Computed values

We ran LDA on Ag2Na2SeTe (space group P4mm) and found that its formation energy is -0.55 eV per atom.

When CdLi2S4Sn (space group Pmn21) (+3.6% biaxial strain in (001), no Poisson relaxation) is calculated with PBEsol, the hole mass (harmonic mean over directions) is 0.592 m_e, the energy relative to the unstrained cell is 15.30 meV/atom and the mean in-plane stress, positive in tension is 2.810 GPa.

When HfNiSi2 (space group Pmn21) is calculated with MACE-MPA-0 (machine-learned potential), the formation energy is -0.56 eV per atom.

When AsGa3P2 (space group P3m1) is calculated with r2SCAN, the volume is 21.1 Å³ per atom.

We ran PET-OMat-S (machine-learned potential) on N2NbTa (space group Imm2) (biaxially strained by +2.4% in the (001) plane) and found that its volume is 11.4 Å³ per atom.

When fluorite-type H2La is calculated with PET-OMAD-S (machine-learned potential) (remark: without LO-TO splitting), the highest zone-center phonon frequency is 785 cm⁻¹.

We ran WC on Ni2RuSi (space group Fm-3m) and found that its calculated band gap is 0.00 eV.

We ran LAK on O6Pb2SnTi (space group P4mm) (at p = 3 GPa) and found that its calculated band gap is 2.32 eV.

When Al2Nb3Rh6Ti (space group P-3m1) is calculated with PET-OMat-S (machine-learned potential) (remark: without LO-TO splitting), the highest zone-center phonon frequency is 332 cm⁻¹.

When β-N4Si3 (space group P63/m) (biaxially strained by +0.5% in the (0001) plane) is calculated with r2SCAN, the calculated smallest direct gap is 5.146 eV. Measurements on unstrained N4Si3 (c (cubic), Fd-3m) find a band gap of 4.8 eV.

When CuTi (space group P-6m2) (biaxially strained by -2.4% in the (0001) plane) is calculated with MACE-MPA-0 (machine-learned potential) (remark: without LO-TO splitting), the highest zone-center phonon frequency is 229 cm⁻¹.

We ran r2SCAN on Hf2LaNaO6 (space group I-42m) and found that its calculated band gap is 4.55 eV.